DFT results

When cubic Pb2ZnTeO6 (Fm-3m, cubic) is calculated with HSE06, the E_form is -1.1 eV/atom. We ran r2SCAN on monoclinic InS (indium sulfide) (C2/m, monoclinic) and found that its ion-clamped dielectric constant (r²SCAN) is 6.91. We ran r2SCAN on KRh2As2 (I4/mmm) and found that its E_form is -0.7 eV/atom. When tetragonal Sc3S4 (scandium sulfide) (I4/mmm, tetragonal) is calculated with r2SCAN, the average volume per atom is 20 Å3/atom. When Ca3TeSeS (Imm2) is calculated with HSE06, the calculated electronic band gap is 2.5 eV. When the (011) surface of monoclinic Rb2TiO2(OH)2 (C2/c, monoclinic) is calculated with r2SCAN, the E_surf is 0.2 J/m2. When rhombohedral Ba2CaCu2Si2 (barium calcium copper silicide) (R-3m, rhombohedral) is calculated with rev-vdW-DF2, the net magnetic moment μ is 0.0 μB per atom. When trigonal Ir15O2 (iridium oxide) (P-3, trigonal) is calculated with r2SCAN, the net magnetic moment μ is 0.0 μB per atom. When Ca2Re2O7 (Cmc21) is calculated with r2SCAN, the net magnetic moment μ is 0.0 μB per atom. We ran r2SCAN on tetragonal Ta3Ge (tantalum germanide) (P4_2/n, tetragonal) and found that its mean energy for a set of vacant lattice sites is 2.45 eV. We ran HSE06 on monoclinic Sr21Gd2O24 (strontium gadolinium oxide) (P2/m, monoclinic) and found that its calculated electronic band gap is 4.5 eV. We ran r2SCAN on Zr6CuAu2 (Fmmm) and found that its mass density is 8.99 g/cm3, its E_hull (compound itself excluded from the hull) is 20 meV atom⁻¹, its crystal binding energy relative to isolated atoms is 5.32 eV/atom and its D(E_F) is 0.48 per eV per atom. We ran LDA on Ti4AlB5 (Cmcm) and found that its net magnetic moment μ is 0.0 μB per atom. We ran G0W0@r2SCAN (with r2SCAN's spin-orbit coupling added) on cubic Ac2Sn2O7 (actinium tin oxide) (Fd-3m, cubic) and found that its calculated direct QP gap (G₀W₀+SOC) is 4.27 eV and its calculated energy difference between the lowest direct and fundamental quasiparticle gaps (G₀W₀ including spin–orbit coupling) is 0.00 eV. When tetragonal Sc5As2Se (P4/nmm, tetragonal) is calculated with r2SCAN, the surface energy weighted by Wulff facet area fractions is 0.70 J/m2, the largest {hkl} Wulff area fraction is 52 %, the equilibrium morphology flatness is 2.25, the degree of elongation of the equilibrium particle shape is 1, the equilibrium crystal shape (ECS) sphericity Ψ is 0.80 and the 5 nm particle formation energy is -1.144 eV/atom. We ran r2SCAN on CoNi2OsRhIr2Pt3 (P4mm) and found that its E_form is -0.1 eV/atom.